DFT results

* porous methylated silica glass (SiCOH) containing two CH3 groups per three Si (modeled by Si$_{27}$C$_{18}$O$_{45}$H$_{54}$), reaction Si-CH3 + H2O → Si-OH + CH4 of one molecule with one Si-CH3 bond, one bond selected for low E$_{product}$, r = 1.84 Å, θ(Si–C–X) = 110°/111°/111°, nearest neighbors of attacked Si: 3 O and 1 C, of leaving C: 3 H and 1 Si: r²SCAN+rVV10 (remark: not checked against measurements; the glass is a bond-switching model) energy of the molecule beside the bond before it reacts (relative to the free gas and the empty glass) -0.27 eV
* phosphosilicate glass (PSG) with P:Si = 1:8 (Si$_{32}$P$_{4}$O$_{74}$ model), reaction Si-O + H2O → Si-OH + H-O of one molecule with one Si-O bond, breaking one 1.62 Å bond, chosen for its low saddle-point energy, between an attacked Si with 4 O ligands and a leaving O linking 2 Si at an angle of 132°: rev-vdW-DF2 on r²SCAN+rVV10 geometries (remark: not checked against measurements; the glass is a bond-switching model) energy of the molecule beside the bond before it reacts (relative to the free gas and the empty glass) -0.49 eV
* a-SiCN:H (39 at.% H, Si$_{36}$N$_{22}$C$_{28}$H$_{54}$), reaction Si-C + H2O → Si-OH + H-C of one molecule with one Si-C bond, one reaction site picked for a low-lying product, bond length 1.89 Å, first shell of the attacked Si: 1 H, 1 N and 2 C, of the leaving C: 1 H and 3 Si at 90°, 110° and 146° to the bond: rev-vdW-DF2 on r²SCAN+rVV10 geometries (remark: not checked against measurements; the glass is a bond-switching model) energy of the molecule beside the bond before it reacts (relative to the free gas and the empty glass) -0.41 eV
* H-containing amorphous SiOCN (11 at.% H, simulated as Si$_{40}$O$_{40}$N$_{18}$C$_{10}$H$_{14}$), reaction Si-N + H2O → Si-OH + H-N of one molecule with one Si-N bond, Si–N scission at a site chosen as representative, 1.73 Å bond, target Si bound to 2 O, 1 N and 1 C, leaving-group N shared by 3 Si with its other bonds at 116° and 118° to the cleaved one: r²SCAN on r²SCAN+rVV10 geometries (remark: not checked against measurements; the glass is a bond-switching model) energy of the molecule beside the bond before it reacts (relative to the free gas and the empty glass) -0.43 eV
* H-containing amorphous SiBCN (8 at.% H, simulated as Si$_{28}$B$_{24}$N$_{54}$C$_{8}$H$_{10}$), reaction B-N + H2 → B-H + H-N of one molecule with one B-N bond, at one 1.44 Å bond picked for a low product, with the attacked B bonded to 2 N and 1 C, and the leaving N to 1 H and 2 B at angles of 104° and 114° to the bond: r²SCAN on r²SCAN+rVV10 geometries (remark: not checked against measurements; the glass is a bond-switching model; this glass's gap and easiest reactions may be those of defects) energy of the molecule beside the bond before it reacts (relative to the free gas and the empty glass) 0.17 eV
* Si$_{40}$O$_{70}$ model of amorphous SiOₓ with x = 1.75, reaction Si-O + NH3 → Si-NH2 + H-O of one molecule with one Si-O bond, one representative site, d(Si–O) = 1.61 Å, ∠Si–O–Si = 142°, attacked Si bound to 4 O, leaving O to 2 Si: rev-vdW-DF2 on r²SCAN+rVV10 geometries (remark: not checked against measurements; the glass is a bond-switching model; other bonds change too) energy of the molecule beside the bond before it reacts (relative to the free gas and the empty glass) -0.48 eV
* OSG network (SiCOH) of composition Si$_{30}$C$_{10}$O$_{55}$H$_{30}$ with a third as many CH3 groups as silicon atoms, reaction Si-O + HCl → Si-Cl + H-O of one molecule with one Si-O bond, at one 1.63 Å bond in a bridge with Si–O–Si angle 151°, chosen for an energetically low product, nearest neighbours 3 O and 1 C for the attacked Si and 2 Si for the leaving O: rev-vdW-DF2 on r²SCAN+rVV10 geometries (remark: not checked against measurements; the glass is a bond-switching model) energy of the molecule beside the bond before it reacts (relative to the free gas and the empty glass) -0.05 eV
* glassy Al$_{2}$O$_{3}$, reaction Al-O + CH3OH → Al-OCH3 + H-O of one molecule with one Al-O bond, one representative bond of length 1.81 Å between the attacked Al (bound to 4 O) and the departing O (bound to 4 Al, at 105°, 106° and 109° to the bond): PBE0-D3(BJ) on r²SCAN+rVV10 geometries (remark: not checked against measurements; a learned potential made the glass; other bonds change too; the search is unsure in glasses with a metal; includes a lasting rearrangement of the glass) energy of the molecule beside the bond before it reacts (relative to the free gas and the empty glass) 3.54 eV
* FSG (SiOF) with 7 at.% F (modeled as Si$_{36}$F$_{8}$O$_{68}$), reaction Si-F + HBr → Si-Br + HF of one molecule with one Si-F bond, one 1.58 Å bond sampled as typical, leaving F initially bonded to 1 Si, attacked Si lying 1.58 Å from its F neighbour and 1.60, 1.62 and 1.62 Å from its three O neighbours: rev-vdW-DF2 on r²SCAN+rVV10 geometries (remark: not checked against measurements; the glass is a bond-switching model) energy of the molecule beside the bond before it reacts (relative to the free gas and the empty glass) -0.37 eV
* amorphous HfSiO4, reaction Hf-O + H2O → Hf-OH + H-O of one molecule with one Hf-O bond, at one 2.07 Å bond picked as typical, with the attacked Hf bonded to 6 O, and the leaving O to 3 Hf at angles of 98° and 138° to the bond: r²SCAN+rVV10 (remark: not checked against measurements; a learned potential made the glass; other bonds change too; the search is unsure in glasses with a metal) energy of the molecule beside the bond before it reacts (relative to the free gas and the empty glass) -1.27 eV
* hydrogenated amorphous silicon carbide (SiC:H) with 42% H (modelled as Si40C44H60), reaction Si-Si + HCl → Si-Cl + H-Si of one molecule with one Si-Si bond, at one 2.39 Å bond picked as typical, with the attacked Si bonded to 2 C and 2 Si, and the leaving Si to 1 H, 2 C and 1 Si at angles of 98°, 116° and 116° to the bond: rev-vdW-DF2 on r²SCAN+rVV10 geometries (remark: not checked against measurements; the glass is a bond-switching model) energy of the molecule beside the bond before it reacts (relative to the free gas and the empty glass) 0.30 eV
* glassy MgAl$_{2}$O$_{4}$, reaction Mg-O + H2O → Mg-OH + H-O of one molecule with one Mg-O bond, single typical site, bond length 2.05 Å, first shell of target Mg: 5 O, of leaving O: 3 Al and 1 Mg, angles to the bond at O: 96°, 111°, 114°: r²SCAN on r²SCAN+rVV10 geometries (remark: not checked against measurements; a learned potential made the glass; other bonds change too; the search is unsure in glasses with a metal) energy of the molecule beside the bond before it reacts (relative to the free gas and the empty glass) 0.94 eV
* amorphous SiO$_{2}$ with one OH group per six Si atoms (Si$_{36}$O$_{75}$H$_{6}$ model), reaction Si-O + NH3 → Si-NH2 + H-O of one molecule with one Si-O bond, scissile bond of 1.62 Å chosen to give a low-energy product, attacked Si center 4-fold coordinated by O, departing O 2-fold by Si with a bond angle of 152°: rev-vdW-DF2 on r²SCAN+rVV10 geometries (remark: not checked against measurements; the glass is a bond-switching model) energy of the molecule beside the bond before it reacts (relative to the free gas and the empty glass) -0.76 eV
* amorphous SiN:H containing 20 at.% hydrogen (modeled as Si$_{44}$N$_{62}$H$_{26}$), reaction Si-H + H2O → Si-OH + H2 of one molecule with one Si-H bond, one 1.48 Å bond sampled as typical, leaving H initially bonded to 1 Si, attacked Si lying 1.48 Å from its H neighbour and 1.73, 1.74 and 1.81 Å from its three N neighbours: rev-vdW-DF2 on r²SCAN+rVV10 geometries (remark: not checked against measurements; the glass is a bond-switching model) energy of the molecule beside the bond before it reacts (relative to the free gas and the empty glass) -0.55 eV
* silicon-rich amorphous SiN:H network in which H makes up 13% of the atoms (Si$_{52}$N$_{56}$H$_{16}$ cell), reaction Si-N + HF → Si-F + H-N of one molecule with one Si-N bond, one bond chosen as representative, 1.75 Å long, coordination 4 N at the attacked Si and 3 Si at the leaving N, angles to the bond at that N 118° and 127°: r²SCAN+rVV10 (remark: not checked against measurements; the glass is a bond-switching model) energy of the molecule beside the bond before it reacts (relative to the free gas and the empty glass) -0.62 eV
* glassy ZrO$_{2}$, reaction Zr-O + NH3 → Zr-NH2 + H-O of one molecule with one Zr-O bond, one bond chosen as representative, 2.02 Å long, coordination 7 O at the attacked Zr and 3 Zr at the leaving O, angles to the bond at that O 107° and 145°: rev-vdW-DF2 on r²SCAN+rVV10 geometries (remark: not checked against measurements; a learned potential made the glass; other bonds change too; the search is unsure in glasses with a metal) energy of the molecule beside the bond before it reacts (relative to the free gas and the empty glass) 2.04 eV
* glassy Si$_{2}$N$_{2}$O, reaction Si-N + H2 → Si-H + H-N of one molecule with one Si-N bond, one representative 1.75 Å bond, attacked Si coordinated by 1 O and 3 N, leaving N by 3 Si at 119° and 132° to that bond: r²SCAN+rVV10 (remark: not checked against measurements; a learned potential made the glass) energy of the molecule beside the bond before it reacts (relative to the free gas and the empty glass) 0.44 eV
* organosilicate glass (SiCOH) with CH2 as a quarter of its bridges (modelled as Si32C16O48H32), reaction Si-C + HCl → Si-Cl + H-C of one molecule with one Si-C bond, at one 1.9 Å bond picked for a low product, with the attacked Si bonded to 1 O and 3 C, and the leaving C to 2 H and 2 Si at angles of 108°, 109° and 117° to the bond: r²SCAN+rVV10 (remark: not checked against measurements; the glass is a bond-switching model) energy of the molecule beside the bond before it reacts (relative to the free gas and the empty glass) -0.24 eV
* glassy Zn$_{2}$SiO$_{4}$, reaction Si-O + HF → Si-F + H-O of one molecule with one Si-O bond, one site chosen for a low-lying TS, bond length 1.6 Å, attacked Si neighbors: 4 O, leaving O neighbors: 1 Si + 1 Zn, Si–O–Zn angle: 109°: rev-vdW-DF2 on r²SCAN+rVV10 geometries (remark: not checked against measurements; a learned potential made the glass; other bonds change too; the search is unsure in glasses with a metal; the molecule is no longer intact at the start) energy of the molecule beside the bond before it reacts (relative to the free gas and the empty glass) -0.89 eV
* glassy Al$_{2}$SiO$_{5}$, reaction Si-O + NH3 → Si-NH2 + H-O of one molecule with one Si-O bond, one site chosen for a low-lying TS, bond length 1.61 Å, attacked Si neighbors: 4 O, leaving O neighbors: 1 Si + 1 Al, Si–O–Al angle: 122°: PBE0-D3(BJ) on r²SCAN+rVV10 geometries (remark: not checked against measurements; a learned potential made the glass; other bonds change too; the search is unsure in glasses with a metal) energy of the molecule beside the bond before it reacts (relative to the free gas and the empty glass) -0.71 eV
* a-SiCN:H (21 at.% H, Si$_{46}$N$_{32}$C$_{26}$H$_{28}$), reaction Si-H + H2O → Si-OH + H2 of one molecule with one Si-H bond, one representative 1.46 Å bond, attacked Si coordinated by 1 H and 3 N, leaving H by 1 Si: PBE0-D3(BJ) on r²SCAN+rVV10 geometries (remark: not checked against measurements; the glass is a bond-switching model; other bonds change too; this glass's gap and easiest reactions may be those of defects) energy of the molecule beside the bond before it reacts (relative to the free gas and the empty glass) -0.39 eV
* glassy CaMgSi$_{2}$O$_{6}$, reaction Mg-O + H2O → Mg-OH + H-O of one molecule with one Mg-O bond, at one 1.91 Å bond picked as typical, with the attacked Mg bonded to 4 O, and the leaving O to 1 Si, 1 Mg and 1 Ca at angles of 98° and 142° to the bond: r²SCAN+rVV10 (remark: not checked against measurements; a learned potential made the glass; other bonds change too; the search is unsure in glasses with a metal) energy of the molecule beside the bond before it reacts (relative to the free gas and the empty glass) -0.03 eV
* Si$_{28}$B$_{6}$P$_{4}$O$_{75}$ model of BPSG with three B and two P for every 14 Si, reaction P=O + NH3 → P(NH2)-OH of one molecule with one P=O bond, at one 1.46 Å bond picked for a low product, with the attacked P bonded to 4 O, and the double bond's O to 1 P: PBE0-D3(BJ) on r²SCAN+rVV10 geometries (remark: not checked against measurements; the glass is a bond-switching model; other bonds change too) energy of the molecule beside the bond before it reacts (relative to the free gas and the empty glass) -1.51 eV
* SiCO glass without hydrogen (carbon content 9 at.%, represented by Si$_{42}$C$_{10}$O$_{64}$), reaction Si-C + H2O → Si-OH + H-C of one molecule with one Si-C bond, at one 1.98 Å bond picked for a low product, with the attacked Si bonded to 3 O and 1 C, and the leaving C to 4 Si at angles of 108°, 108° and 120° to the bond: PBE0-D3(BJ) on r²SCAN+rVV10 geometries (remark: not checked against measurements; the glass is a bond-switching model; other bonds change too) energy of the molecule beside the bond before it reacts (relative to the free gas and the empty glass) -0.70 eV